decomposition of adsorbed Al(N(CH3)2)3Cl to adsorbed Al(N(CH3)2)2Cl and adsorbed N(CH3)2 on Ni2Al3(10-11) with Al termination by harmonic transition-state theory on optB88-vdW//rev-vdW-DF2 (remark: the same calculation in rev-vdW-DF2 missed its lab check on barriers) => log₁₀ of the forward rate constant k_f (s⁻¹) at 200 °C 7.5, log₁₀ of the forward rate constant k_f (s⁻¹) at 300 °C 8.5, log₁₀ of the forward rate constant k_f (s⁻¹) at 400 °C 9.3, log10 k_b (s⁻¹ per site, unit coverages) at 300 °C -1.1
6-atom Mn cluster on Ru(0001) covered by a full monolayer of H in fcc hollow sites, lowest flat-lying form by r2SCAN+rVV10 => shortest intracluster Mn–Mn distance 2.62 Å, shortest bond length to surface H 1.97 Å, cluster charge by Bader (QTAIM) partitioning 3.05 e, Hirshfeld net spin population N↑ − N↓ of the cluster 1.0 Bohr magnetons, cluster adhesion energy referenced to the unrelaxed gas-phase cluster in its supported shape (positive means bound) 12.01 eV
glassy As2Se3, one HF molecule by transition-state theory on r2SCAN+rVV10 (remark: not checked against measurements; a learned potential made the glass; uncertain by an order of magnitude or more; a real film may be far more permeable; in some cells a lower path may be missing, or the gas only turns or shifts at the saddle) => log₁₀[P/(mol m⁻¹ s⁻¹ Pa⁻¹)] for the dilute gas at 200 °C, 5-cell median -17.5, log₁₀[P/(mol m⁻¹ s⁻¹ Pa⁻¹)] for the dilute gas at 400 °C, 5-cell median -16.5
wurtzite-phase Al0.67Sc0.33N(0001) layer between two platinum (111) contacts held at the same potential, 8 cation planes thick, ordered alloy with zigzag chains of the rarer cation, fcc Pt strained to fit the film, abrupt single-domain model, with Ti in place of the metal of the electrode's first plane at its top interface, polarized toward the top interface, at the interface that the polarization points toward by r2SCAN+rVV10 (remark: not checked against measurements; an electrode reconstructed) => interfacial separation (outermost film cations to first electrode plane) 2.41 Å, out-of-plane buckling of the electrode's atomic layer adjacent to the film 0.63 Å, areal charge density σ of the nearer electrode half from Bader analysis 1.58 e/nm², ⟨q_Bader⟩ of the film's outermost N atoms -2.24 e, greatest out-of-plane protrusion of the film's N atoms past its interfacial cation layer -0.43 Å
Mo(CO)6/SiCl4/H2 thermal ALD of Mo5Si3 (dosed in that order) on Si-terminated Mo5Si3(110), doses: 10 Pa for 2 s then 100 Pa for 10 s then 100 Pa for 10 s, with 5 s purges by a mean-field microkinetic model on optB88-vdW//rev-vdW-DF2 (worse than guessing on published processes) (remark: this model missed its lab check; growth from the precursor alone may be false; the model has no sink for the precursor's carbon, so any that stays limits growth; no growth of Mo5Si3, with solid MoC favoured; that may be false, as this functional puts deposition too far uphill) => net Mo growth per cycle at 200 °C 0.013 atoms/nm², net Si growth per cycle at 200 °C 0.00 atoms/nm²
hexagonal lanthanum(III) oxide, N-Y pair (N(O)–Y(La)), charge 0, spin 1/2, on the O site with 6 La at a mean 2.73 Å, about Cs symmetry, nucleus: O with 4 La at 2.36 to 2.40 Å, 3.1 Å from the atom with the most spin by DD-PBE0 on HSE06 geometries => ¹⁷O hyperfine coupling (A_xx + A_yy + A_zz)/3 -1.24 MHz, anisotropic part b of the ¹⁷O hyperfine interaction (A∥ = a_iso + 2b) -1.72 MHz, ¹⁷O quadrupolar coupling constant C_Q -0.20 MHz, site spin magnetisation (Voronoi-cell integration) 0.011 electrons
Sb-site-doped InSb (F-43m) with 4.5×10²⁰ Sn atoms per cm³ (3.12% of that sublattice), periodic array of neutral dopants, at the undoped r2SCAN+rVV10 lattice, no spin-orbit coupling by LAK on r2SCAN geometries (remark: the same calculation in HSE06 missed its lab check) => increase in the optical gap ΔE_g,opt 0.356 eV, m*_opt (holes) 0.377 mₑ, unscreened plasma energy ħω_p 1.28 eV
O-site N near the a-Al2O3/a-InGa3Zn2O8 interface, 0.7 Å into the amorphous Al2O3 from interface 1, at a site bonded to 3 Al by HISS (remark: one site in one model; includes a wider rearrangement of the stack; not converged with the cell's size; the same calculation in HSE06 missed its lab check) => (+1/0) charge transition level above the VBM of amorphous InGa3Zn2O8 2.48 eV
Si/Rh(110), 1.6 Si atoms/nm², most stable site by RPBE on rescaled rev-vdW-DF2 geometries (remark: the same calculation in rev-vdW-DF2 missed its lab check on pure metals) => adsorption energy of Si referenced to solid Si, negative if exothermic -1.79 eV
non-crystalline In–Ga–Zn oxide with [In]:[Ga]:[Zn] = 2:3:1, O atom (bonded to 1 In and 2 Ga; 2.86 Å from the defect) at an O vacancy with one H 2.5 Å away (charge -1; as H on metal; the missing O was bonded to 2 In, 1 Ga and 1 Zn; the metals nearest to the vacant site are In at 1.6 Å, Ga at 1.7 Å, Zn at 2.3 Å, In at 2.6 Å and In at 3.5 Å) by DFT (r2SCAN) (remark: not checked against measurements; a learned potential made the glass; metals trap two of the electrons, and in HSE06 such forms are almost never as stable as charge +1; without the cell's charged background, about 0.2 eV higher per unit of positive charge; with the core hole its sign may differ) => O 1s binding energy shift without final-state effects, relative to the O average in the defect-free film -0.20 eV, initial-state contribution to the O 1s binding energy shift, referenced to the same atom with no defect present -0.16 eV
gas-phase dissociative electron attachment e⁻ + ScCl3(OMe2) → ScCl2(OMe2)⁻ (as loosely held pieces) + Cl by PBE0-D3(BJ)//ωB97X-D3(BJ) (remark: not checked against measurements) => thermodynamic energy threshold E_thr at 0 K 4.98 eV
a-In-Zn-O (cation ratio In:Zn = 2:1), O atom (bonded to 4 In; 3.21 Å from the defect) at interstitial H (charge +1; as a hydroxyl; nearest metals Zn at 2.5 Å, In at 2.6 Å, In at 2.7 Å, In at 3.1 Å and Zn at 3.1 Å) by DFT (r2SCAN) (remark: such values missed their lab check; a learned potential made the glass; includes a lasting rearrangement of the glass) => ¹⁷O NMR quadrupolar coupling parameter C_Q 2.17 MHz, asymmetry parameter η of the electric field gradient tensor 0.37
hydroxylated wurtzite ZnO(0001) (5.6 bridging OH/nm²), surface Zn atom (bonded to 5 O; 1.1 Å below the adsorbate-free surface's top heavy atom) beside intact adsorbed N2H4, coverage 0.92 per nm² by r2SCAN+rVV10 (remark: the slab has an unscreened polarization field; a bond of the surface opens) => minimum bond distance r_min(Zn–O) 2.00 Å, longest Zn–O bond 2.25 Å
initially bare monoclinic HfO2(-111), after replacing 6.9 O per nm² by 2 Br each, reaction O(surface) + Br2(g) → 2 Br(surface) + 1/2 O2(g), 1.31 nm² cell by r2SCAN+rVV10 (remark: not checked against measurements; a rebuilt layer, which a real surface needn't reach) => average reaction energy from zero to this coverage 0.74 eV
hafnium zirconate (HfZrO4) (Pc), Ga-N pair (Ga(Hf)–N(O)), an ordered alloy, in its lowest form at each charge by DD-r2SCAN (remark: not checked against measurements) => lowest principal value of the defect elastic dipole, q = -2, Fermi energy at the valence-band maximum (expansion positive) -2.2 eV, intermediate principal value of the elastic dipole tensor (positive = expansive) for charge state -2, Fermi level at the VBM 4.3 eV, P_1 in the -2 charge state for E_F = E_v (elastic dipole principal values ordered P_1 ≥ P_2 ≥ P_3, positive for dilatation of the crystal) 10.4 eV
4H-carborundum (P6_3mc), Be-N pair (Be(Si)–N(C)), in its lowest form at each charge by hybrid DFT (HSE06) (remark: not checked against measurements) => ΔE_f (q = -1, E_F = E_VBM) at a hydrostatic volume change ΔV/V_0 = -1.5% -87 meV, ΔE_f (q = -1, E_F = E_VBM) at a hydrostatic volume change ΔV/V_0 = +1.5% 77 meV, strain-induced shift in formation energy under -2% in-plane biaxial strain on (001), q = -1, E_F = E_VBM -341 meV, strain-induced shift in formation energy under +2% in-plane biaxial strain on (001), q = -1, E_F = E_VBM 107 meV, ΔE_form (-1% strain, uniaxial stress ∥ [100], q = -1, E_F at VBM, most stable orientation) -116 meV, ΔE_form (+1% strain, uniaxial stress ∥ [100], q = -1, E_F at VBM, most stable orientation) 6 meV